First-principles data

We ran PBEsol ΔSCF on HSE06 geometries on an added N atom (bonded to 1 Ga at 1.83 Å and 3 Zn at 1.99 to 2.05 Å; 1.9 Å into the amorphous InGaZn4O7 from the interface) at an O vacancy with 2 N in place of 2 O beside it (charge +6; 1.3 Å into the amorphous InGaZn4O7 from the interface) in a stack of all-amorphous HfO2-on-InGaZn4O7 stack (remark: atoms' shifts narrowly missed their lab check; one small model of the interface; includes a wider rearrangement of the stack; an unsure alignment; atoms move off their sites; the defect has rebonded away from its first site) and found that its N 1s core-electron binding energy (CEBE) relative to Ev of amorphous InGaZn4O7, after one-point calibration to experiment is 396.09 eV. When a surface N atom (bonded to 2 H and Si, and to Al of the adsorbate; donating 2 H bonds to N; 0.1 Å above the adsorbate-free surface's top heavy atom) beside intact adsorbed AlMe2Cl on β-Si3N4 (10-10) with surface densities of 4.5 nm⁻² for NH2 and 4.5 nm⁻² for NH (surface concentration Γ = 0.76 nm⁻²) is calculated with HSE06 ΔSCF on r²SCAN+rVV10 geometries (remark: its lab check passed, but had no case like this), the N 1s BE (vs. E_vac of the adsorbate-free surface, one-point calibration to experiment) is 403.12 eV and the N 1s CLS relative to the substrate component is 1.72 eV. When an N atom (in C8H17CoN2; bonded to 2 C and Co; accepting an H bond from O; one of 2 alike) of the adsorbed product of the step O-H* + Co(iPr-amd)2 → O-Co(iPr-amd)* + HiPr-amd (iPr-amd = N,N'-diisopropylacetamidinato) on α-cristobalite SiO2 (101) with silanol number αOH = 4.9 nm⁻² (single silanols) (surface concentration Γ = 0.61 nm⁻²) is calculated with HSE06 ΔSCF on r²SCAN+rVV10 geometries (remark: its lab check passed, but had no case like this; the product may have lower forms), the N 1s BE (vs. E_vac of the adsorbate-free surface, one-point calibration to experiment) is 403.28 eV. When an N atom (in C6H18N3Ti; bonded to 2 C and Ti; one of 2 alike) of the adsorbed product of the step Ti(NMe2)4 → Ti(NMe2)3* + NMe2* on bare Si(100) p(2×2) surface with tilted dimers (surface concentration Γ = 0.85 nm⁻²) is calculated with r²SCAN ΔSCF on r²SCAN+rVV10 geometries (remark: its lab check passed, but had no case like this; the product may have lower forms), the N 1s BE (vs. E_vac of the adsorbate-free surface, one-point calibration to experiment) is 403.49 eV. When a surface N atom (bonded to 2 H, and to O of the adsorbate; accepting an H bond from N, donating an H bond to N; 0.5 Å above the adsorbate-free surface's top heavy atom) beside reacted atomic O (turned into H2NO (with NH2 from the slab, on Ga)) on (10-10) surface of GaN with one NH2 group bound to each outermost gallium atom and one hydrogen atom to each outermost nitrogen atom (surface concentration Γ = 1.01 nm⁻²) is calculated with HSE06 ΔSCF on r²SCAN+rVV10 geometries (remark: its lab check passed, but had no case like this; other products may be lower), the N 1s BE (vs. E_vac of the adsorbate-free surface, one-point calibration to experiment) is 404.32 eV and the N 1s CLS relative to the substrate component is 3.13 eV. We ran PBEsol ΔSCF on r²SCAN+rVV10 geometries on an N atom (in C6H18N3Sn; bonded to 2 C and Sn) of the adsorbed product of the step O-H* + Sn(NMe2)4 → O-Sn(NMe2)3* + HNMe2 on bixbyite-phase In2O3(111) after hydroxylation, with 3.4 OH/nm² in bridging positions (surface concentration Γ = 0.56 nm⁻²) (remark: its lab check passed, but had no case like this; the product may have lower forms) and found that its N 1s BE (vs. E_vac of the adsorbate-free surface, one-point calibration to experiment) is 403.05 eV. When an N atom (bonded to H and 2 C, and to Al of the surface) of intact adsorbed HNEt2 on clean (0001)-oriented α-Al2O3 surface (surface concentration Γ = 0.73 nm⁻²) is calculated with HSE06 ΔSCF on r²SCAN+rVV10 geometries, the N 1s BE (vs. E_vac of the adsorbate-free surface, one-point calibration to experiment) is 405.89 eV. When a surface N atom (bonded to 3 H and Al; donating an H bond to Br, donating an H bond to N; 0.1 Å above the adsorbate-free surface's top heavy atom) beside reacted HBr (split into Br (with no bond to the surface) and H (on N)) on AlN(10-10), with one NH2 on each top Al and one H on each top N (coverage 1.08 per nm²) is calculated with HSE06 ΔSCF on r²SCAN+rVV10 geometries (remark: its lab check passed, but had no case like this; other products may be lower), the N 1s BE (vs. E_vac of the adsorbate-free surface, one-point calibration to experiment) is 404.02 eV and the N 1s CLS relative to the substrate component is 3.08 eV. We ran r²SCAN ΔSCF on an N atom (bonded to 1 N at 1.40 Å and 3 Ti at 2.00 to 2.08 Å; bonded to the added N; in the electrode's outer plane) at interstitial N (in the electrode's outer plane) in a stack of TiN(001)/m-HfO2(010)/TiN(001) stack with 7.5 extra O atoms per nm² (remark: atoms' shifts narrowly missed their lab check; one small model of the interface; includes a wider rearrangement of the stack) and found that its N 1s CEBE (zero at EF, scale calibrated to one measured line) is 397.41 eV and its EB(N 1s) − mean EB(N 1s, defect-free electrode interior) is 0.34 eV. When an N atom (bonded to H and 2 C, and to Ti of the surface) of intact adsorbed HNEtMe on clean TiN(100) (surface concentration Γ = 0.86 nm⁻²) is calculated with r²SCAN ΔSCF on r²SCAN+rVV10 geometries (remark: its lab check passed, but had no case like this; the hole is probably overscreened in this small cell), the binding energy of the N 1s photoemission line (zero at the Fermi level, calibrated using one measured line) is 401.01 eV, the N 1s CLS relative to the substrate component is 3.79 eV and the final-state contribution to the N 1s core-level shift relative to the substrate peak is 1.86 eV. When an N atom (bonded to O and Co, and to 2 Ru of the surface) of intact adsorbed Co(CO)3(NO) on pristine ruthenium (0001) substrate (surface concentration Γ = 0.99 nm⁻²) is calculated with RPBE ΔSCF on r²SCAN+rVV10 geometries (remark: its lab check passed, but had no case like this; partly dissociated, with a bond stretched by over 18%), the binding energy of the N 1s photoemission line (zero at the Fermi level, calibrated using one measured line) is 398.95 eV. When an N atom (in C6H18N3Sn; bonded to 2 C and Sn, and to Zn of the surface; one of 2 alike) of the adsorbed product of the step Sn(NMe2)4 → Sn(NMe2)3* + NMe2* on wurtzite (B4) ZnO with a bare (10-10) surface (surface concentration Γ = 0.75 nm⁻²) is calculated with PBEsol ΔSCF on r²SCAN+rVV10 geometries (remark: its lab check passed, but had no case like this; the product may have lower forms), the N 1s BE (vs. E_vac of the adsorbate-free surface, one-point calibration to experiment) is 404.13 eV.